DFT results

compound & symmetry & case & functional & remark & result \\
\hline
Hf3SnSe6Te2 & Cm & - & rev-vdW-DF2 & doubtful: it includes the strain energy of another functional's geometry & formation energy -0.99 eV per atom \\
CsCaSbBr6 & P312 & (11-20)-oriented surface, 7.3 Å thick & HSE06 & - & ionization energy 7.43 eV \\
ZrTi2Nb6 & C2/m & - & PET-MAD-S 1.6 (machine-learned potential) & - & shear modulus (Hill average) 18.03 GPa; Young's modulus (Hill average) 51.40 GPa; Poisson's ratio (Hill average) 0.425; longitudinal speed of sound in a polycrystal 4.312 km/s; transverse speed of sound in a polycrystal 1.556 km/s; elastic Debye temperature 199.2 K \\
MnAuAg & I4mm & - & HSE06 & - & density of states within about 0.2 eV of the Fermi level 0.295 states/eV per atom; spin polarisation near the Fermi level -20.91 %; largest spin moment on one atom 4.351 μB \\
Sb6S4Te5 & C2/m & sheet, 2 layers & rev-vdW-DF2 & - & electron affinity 4.89 eV \\
HfSc2Pt2Ag3 & Amm2 & - & MACE-MPA-0 (machine-learned potential) & - & formation energy -0.66 eV per atom \\
CuSbF6 & R-3 & F_i^{0}, 32-atom host supercell & EV93 & - & density of states within about 0.4 eV of the Fermi level 0.333 states/eV per atom; spin polarisation near the Fermi level -61.29 %; net spin moment of the cell 1.004 μB; largest spin moment on one atom 0.294 μB \\
AgAlTe2 & P-4m2 & - & r²SCAN & - & bulk modulus 48 GPa \\
WCr2BiO8 & Cmmm & - & r²SCAN & - & density of states within about 0.4 eV of the Fermi level 0.263 states/eV per atom; spin polarisation near the Fermi level 71.90 %; largest spin moment on one atom 2.639 μB \\
Pt5Ni4 & - & slab model of the (001) surface, approximately 8 Å thick, {210} in cubic notation, with iridium replacing the outermost nickel & LDA & - & magnetic moment 0.30 μB per atom \\
Ag7Cu2 & C2/m & - & r2SCAN+SOC & - & density of states within about 0.4 eV of the Fermi level 0.272 states/eV per atom \\
LiTi3O6 & R3 & - & HSE06 & - & density of states within about 0.4 eV of the Fermi level 0.086 states/eV per atom; spin polarisation near the Fermi level 46.82 %; largest spin moment on one atom 0.511 μB \\